Simulation summary

crystal  space group  system  theory  mean isomer shift δ with respect to metallic ruthenium [mm/s]
Zr₂TiRu₅B₂  #127  recoil-free γ-ray resonance absorption by ruthenium-99  r2SCAN  -0.13
Sc₂Ru₅AlSi₂  #127  recoil-free γ-ray resonance absorption by ruthenium-99  r2SCAN  -0.35
CoRu₄Ga₅  #123  recoil-free γ-ray resonance absorption by ruthenium-99  r2SCAN  -0.58
Sr₃CaRu₂O₉  #14  recoil-free γ-ray resonance absorption by ruthenium-99  r2SCAN  0.07